First-principles data

transition-state theory with Eckart tunneling on PW6B95-D3(BJ)//ωB97X-D3(BJ) gives the gas-phase ligand exchange MoO2(acac)2 + Si2H6 → MoH(O)2(acac) + CH3C(O)CHC(CH3)OSiH2SiH3 (acac: acetylacetonate) (remark: not checked against measurements; part of the path wasn't followed, so the barrier may be higher) a log10 of the rate constant in cm³ molecule⁻¹ s⁻¹ (100 °C, high-pressure limit) of -32.5, a log10 of the rate constant in cm³ molecule⁻¹ s⁻¹ (200 °C, high-pressure limit) of -28.8, a log10 of the rate constant in cm³ molecule⁻¹ s⁻¹ (300 °C, high-pressure limit) of -26.4 and a log10 of the rate constant in cm³ molecule⁻¹ s⁻¹ (400 °C, high-pressure limit) of -24.7.
transition-state theory with Eckart tunneling on PBE0-D3(BJ)//ωB97X-D3(BJ) predicts that the gas-phase oxygen transfer RuO4 + CO → RuO3 + CO2 (remark: the same calculation in ωB97M-V missed its lab check on rates; spin-contaminated; a far lower saddle may exist) has a log10 of the rate constant in cm³ molecule⁻¹ s⁻¹ (100 °C, high-pressure limit) of -24.6, a log10 of the rate constant in cm³ molecule⁻¹ s⁻¹ (200 °C, high-pressure limit) of -22.0, a log10 of the rate constant in cm³ molecule⁻¹ s⁻¹ (300 °C, high-pressure limit) of -20.2 and a log10 of the rate constant in cm³ molecule⁻¹ s⁻¹ (400 °C, high-pressure limit) of -18.9.
transition-state theory with Eckart tunneling on PBE0-D3(BJ)//ωB97X-D3(BJ) predicts that the gas-phase ligand-exchange reaction SiH2Cl2 + AlI3 → SiHCl2I + AlHI2 (remark: not checked against measurements) has a log10 of the rate constant in cm³ molecule⁻¹ s⁻¹ (100 °C, high-pressure limit) of -23.9, a log10 of the rate constant in cm³ molecule⁻¹ s⁻¹ (200 °C, high-pressure limit) of -22.1, a log10 of the rate constant in cm³ molecule⁻¹ s⁻¹ (300 °C, high-pressure limit) of -20.9 and a log10 of the rate constant in cm³ molecule⁻¹ s⁻¹ (400 °C, high-pressure limit) of -20.1.
transition-state theory with Eckart tunneling on PW6B95-D3(BJ)//ωB97X-D3(BJ) gives the gas-phase ligand exchange MoCl4 + SiH2I2 → MoCl3I + SiH2ClI (remark: not checked against measurements) a log10 of the rate constant in cm³ molecule⁻¹ s⁻¹ (100 °C, high-pressure limit) of -22.6, a log10 of the rate constant in cm³ molecule⁻¹ s⁻¹ (200 °C, high-pressure limit) of -21.0, a log10 of the rate constant in cm³ molecule⁻¹ s⁻¹ (300 °C, high-pressure limit) of -19.9 and a log10 of the rate constant in cm³ molecule⁻¹ s⁻¹ (400 °C, high-pressure limit) of -19.1.
transition-state theory with Eckart tunneling on PBE0-D3(BJ)//ωB97X-D3(BJ) predicts that the protonolysis reaction SiHCl3(g) + N2H4(g) → SiHCl2NHNH2(g) + HCl(g) (remark: the same calculation in ωB97M-V missed its lab check on rates) has a log10 of the rate constant in cm³ molecule⁻¹ s⁻¹ (100 °C, high-pressure limit) of -18.9, a log10 of the rate constant in cm³ molecule⁻¹ s⁻¹ (200 °C, high-pressure limit) of -17.9, a log10 of the rate constant in cm³ molecule⁻¹ s⁻¹ (300 °C, high-pressure limit) of -17.3 and a log10 of the rate constant in cm³ molecule⁻¹ s⁻¹ (400 °C, high-pressure limit) of -16.8.
transition-state theory with Eckart tunneling on PBE0-D3(BJ)//ωB97X-D3(BJ) gives the gas-phase silylation AlCl3 + SiH4 → Al(SiH3)Cl2 + HCl (remark: not checked against measurements) a log10 of the rate constant in cm³ molecule⁻¹ s⁻¹ (100 °C, high-pressure limit) of -31.1, a log10 of the rate constant in cm³ molecule⁻¹ s⁻¹ (200 °C, high-pressure limit) of -27.1, a log10 of the rate constant in cm³ molecule⁻¹ s⁻¹ (300 °C, high-pressure limit) of -24.5 and a log10 of the rate constant in cm³ molecule⁻¹ s⁻¹ (400 °C, high-pressure limit) of -22.6.
transition-state theory with Eckart tunneling on ωB97M-V//ωB97X-D3(BJ) predicts that the gas-phase reaction Si(CH3)3(NHSi(CH3)3) + SiF(OSiH3)3 → SiF(CH3)3 + Si(CH3)3(NHSi(OSiH3)3) (second reactant: a molecular model of a fluoride; surface modeled: silica) (remark: not checked against measurements; part of the path wasn't followed, so the barrier may be higher) has a log10 of the rate constant in cm³ molecule⁻¹ s⁻¹ (100 °C, high-pressure limit) of -31.5, a log10 of the rate constant in cm³ molecule⁻¹ s⁻¹ (200 °C, high-pressure limit) of -28.8, a log10 of the rate constant in cm³ molecule⁻¹ s⁻¹ (300 °C, high-pressure limit) of -26.9 and a log10 of the rate constant in cm³ molecule⁻¹ s⁻¹ (400 °C, high-pressure limit) of -25.6.
transition-state theory with Eckart tunneling on PW6B95-D3(BJ)//ωB97X-D3(BJ) predicts that the gas-phase protolysis SiH2Cl2 + H2O2 → SiHCl2OOH + H2 (remark: the same calculation in ωB97M-V missed its lab check on rates) has a log10 of the rate constant in cm³ molecule⁻¹ s⁻¹ (100 °C, high-pressure limit) of -32.0, a log10 of the rate constant in cm³ molecule⁻¹ s⁻¹ (200 °C, high-pressure limit) of -28.4, a log10 of the rate constant in cm³ molecule⁻¹ s⁻¹ (300 °C, high-pressure limit) of -25.9 and a log10 of the rate constant in cm³ molecule⁻¹ s⁻¹ (400 °C, high-pressure limit) of -24.1.
transition-state theory with Eckart tunneling on r2SCAN-D4//ωB97X-D3(BJ) predicts that the gas-phase reaction SiCl3(CH2CH2CH3) + B(OH)(OSiH3)2 → SiCl2(CH2CH2CH3)(OB(OSiH3)2) + HCl (second reactant: a molecular model of boron's hydroxyl; surface modeled: silica) (remark: not checked against measurements; part of the path wasn't followed, so the barrier may be higher) has a log10 of the rate constant in cm³ molecule⁻¹ s⁻¹ (100 °C, high-pressure limit) of -29.2, a log10 of the rate constant in cm³ molecule⁻¹ s⁻¹ (200 °C, high-pressure limit) of -26.5, a log10 of the rate constant in cm³ molecule⁻¹ s⁻¹ (300 °C, high-pressure limit) of -24.7 and a log10 of the rate constant in cm³ molecule⁻¹ s⁻¹ (400 °C, high-pressure limit) of -23.4.
transition-state theory with Eckart tunneling on r2SCAN-D4//ωB97X-D3(BJ) gives the gas-phase reaction MoOF4 + cyclo[OSiH2OSiH2] → MoO(OSiH2OSiH2F)F3 (second reactant: a molecular model of a siloxane ring of two Si; surface modeled: silica) (remark: not checked against measurements; overstated, as the saddle lies below the reactants) a log10 of the rate constant in cm³ molecule⁻¹ s⁻¹ (100 °C, high-pressure limit) of -10.9, a log10 of the rate constant in cm³ molecule⁻¹ s⁻¹ (200 °C, high-pressure limit) of -11.6, a log10 of the rate constant in cm³ molecule⁻¹ s⁻¹ (300 °C, high-pressure limit) of -12.1 and a log10 of the rate constant in cm³ molecule⁻¹ s⁻¹ (400 °C, high-pressure limit) of -12.4.
transition-state theory with Eckart tunneling on ωB97M-V//ωB97X-D3(BJ) predicts that the oxidative addition reaction W(CO)5 + CH4 → WH(CH3)(CO)5 in the gas phase (remark: this method missed its lab check on rates; may be far slower at low pressure) has a log10 of the rate constant in cm³ molecule⁻¹ s⁻¹ (100 °C, high-pressure limit) of -21.7, a log10 of the rate constant in cm³ molecule⁻¹ s⁻¹ (200 °C, high-pressure limit) of -19.6, a log10 of the rate constant in cm³ molecule⁻¹ s⁻¹ (300 °C, high-pressure limit) of -18.3 and a log10 of the rate constant in cm³ molecule⁻¹ s⁻¹ (400 °C, high-pressure limit) of -17.3.
transition-state theory with Eckart tunneling on r2SCAN-D4//ωB97X-D3(BJ) gives the gas-phase reaction CH3CH2SH + Si(CH3)(OSiH3)3 → CH4 + Si(OSiH3)3(SCH2CH3) (second reactant: a molecular model of a methyl; surface modeled: a low-k organosilicate) (remark: not checked against measurements) a log10 of the rate constant in cm³ molecule⁻¹ s⁻¹ (100 °C, high-pressure limit) of -45.1, a log10 of the rate constant in cm³ molecule⁻¹ s⁻¹ (200 °C, high-pressure limit) of -39.1, a log10 of the rate constant in cm³ molecule⁻¹ s⁻¹ (300 °C, high-pressure limit) of -35.1 and a log10 of the rate constant in cm³ molecule⁻¹ s⁻¹ (400 °C, high-pressure limit) of -32.3.